Computed values

harmonic transition-state theory on optB88-vdW//rev-vdW-DF2 run on the reaction cyclo[CCH(O)CHCHCHCH]* + O* → cyclo[CCH(O)CCHCHCH]* + OH* on Mo(111) (remark: the same calculation in rev-vdW-DF2 missed its lab check on barriers) finished: base-10 logarithm of the per-site forward rate constant in s⁻¹ at 200 °C and unit coverages = -2.0, base-10 logarithm of the per-site forward rate constant in s⁻¹ at 300 °C and unit coverages = 0.8, base-10 logarithm of the per-site forward rate constant in s⁻¹ at 400 °C and unit coverages = 2.7, log10 of the reverse rate constant in s⁻¹ at 300 °C, per site at unit coverages = 4.2
harmonic transition-state theory on r2SCAN+rVV10//rev-vdW-DF2 run on RuH(PF3)* fragmentation step giving RuH* + PF3* on an Ru(0001) slab (remark: the same calculation in rev-vdW-DF2 missed its lab check on barriers; a bond is so stretched that an adsorbate may be little more than its pieces; a ligand is bound by another atom than usual; the barrier may be far too high, as the path may not begin at the reactant's lowest pose; the path may not begin at the reactant's pose; the saddle is mainly another motion than the bond's breaking) finished: decadic logarithm of the forward rate coefficient in s⁻¹ at 200 °C = 6.3, decadic logarithm of the forward rate coefficient in s⁻¹ at 300 °C = 7.3, decadic logarithm of the forward rate coefficient in s⁻¹ at 400 °C = 8.1
harmonic transition-state theory on rev-vdW-DF2 run on reaction Rh(acac)* + O* → Rh* + CH3C(O)2CHC(CH3)O* on Rh(211), acac: acetylacetonate (remark: this method missed its lab check on barriers) finished: base-10 logarithm of the per-site forward rate constant in s⁻¹ at 200 °C and unit coverages = -4.4, base-10 logarithm of the per-site forward rate constant in s⁻¹ at 300 °C and unit coverages = -1.4, base-10 logarithm of the per-site forward rate constant in s⁻¹ at 400 °C and unit coverages = 0.7, log10 of the reverse rate constant in s⁻¹ at 300 °C, per site at unit coverages = 7.6
harmonic transition-state theory on RPBE//rev-vdW-DF2 run on the reaction Ir(CH2CHCH2)(CO)* → Ir(CH2CHCH2)* + CO* on Ir(211) finished: decadic logarithm of the forward rate coefficient in s⁻¹ at 200 °C = 5.7, decadic logarithm of the forward rate coefficient in s⁻¹ at 300 °C = 6.9, decadic logarithm of the forward rate coefficient in s⁻¹ at 400 °C = 7.7, log10 of the reverse rate constant in s⁻¹ at 300 °C, per site at unit coverages = 3.5